First-principles data

At the r2SCAN+rVV10 level, AsBr₃Rb₄ in P2₁, monoclinic shows a calculated electronic band gap of 0.90 eV.
According to DFT-r2SCAN, HoScSe in P4/nmm has a weighted surface energy of the Wulff shape of 0.61 J m-2, a Wulff area ratio A_{hkl}/A_total for the dominant form of 54 %, a particle flatness (Wulff model) of 2.25, an equilibrium crystal shape (ECS) elongation of 1, a sphericity of the Wulff shape of 0.76 and a formation energy of a 5 nm nanoparticle of -1.173 eV/atom.
At the DFT-r2SCAN level, the (10-14) surface of HfZrC in R3m shows a surface energy per unit area of 1.88 J m-2.
At the DFT-r2SCAN level, Mo₂Nb₂O₁₁ in P1̄, triclinic shows a shear modulus G of 55 GPa and a Young's modulus of 144 GPa.
At the DFT-r2SCAN level, KSr2Nb3Os8Sn5 in P4/mmm shows a mean atomic volume of 22.2 Å³ per atom.
According to r2SCAN+rVV10, a (031)-oriented surface of Ag₂CdS₂Se₂Sn in C2, monoclinic has a surface energy per unit area of 0.55 J m-2.
At the r2SCAN+rVV10 level, Ba2ThSn2P4 in P-3m1 shows a calculated electronic band gap of 0.16 eV.
According to the study of a defect (r2SCAN+rVV10, against HSE06's band edges, with one trapped carrier's self-interaction removed), interstitial H in IrPO4 in Cmcm has a ΔH_f of the defect at E_F = E_VBM + E_g/2 in its most favorable growth limit of 1.80 eV.
At the DFT-PBEsol level, Rb4ScHf2SnSbO12 in P3m1 shows a bulk modulus of 144 GPa.
At the DFT-r2SCAN level, AlFeN₂ in P3m1, trigonal shows a maximum local magnetic moment of 3.31 Bohr magnetons, a saturation magnetization of 0.00 T and an energy gain of the FM state over the most stable alternative spin configuration of -574 meV per magnetic atom.
According to r2SCAN+rVV10, a (111)-oriented surface of tetragonal AuCsI₃ perovskite in I4/mmm, tetragonal has a surface energy per unit area of 0.27 J m-2.
At the DFT-r2SCAN level, a (0001)-oriented surface of BaNi₂O₈V₂ in R3̄, rhombohedral (remark: on (0001), O next to Ba and V, H to O) shows a DFT-r2SCAN reaction barrier for H₂O dissociation from the adsorbed molecular precursor of 0.90 eV, a r2SCAN transition-state energy for H₂O dissociation of -0.02 eV and a final-state energy for H₂O dissociation onto adjacent sites (r2SCAN) of -0.08 eV.
According to DFT-r2SCAN, interstitial H in NiP2 in Pbca has a binding energy of a single interstitial H atom of -1.08 eV, a lattice volume expansion due to a single hydrogen interstitial of 5.9 Å3 and a M_tot(host cell + one H atom) − M_tot(host cell) of 0.00 Bohr magnetons.
According to DFT-r2SCAN, CaSb₃ThY in Imm2, orthorhombic has a total magnetic moment per atom of 0.00 Bohr magnetons per atom.
At the DFT-r2SCAN level, AsO₅Ta in Pnma, orthorhombic shows a shear modulus G of 44 GPa and a Young's modulus of 118 GPa.
At the DFT-r2SCAN level, a (111)-oriented surface of Al₇Cu₂₄Te in Pm3̄m, cubic shows a surface energy per unit area of 1.26 J m-2.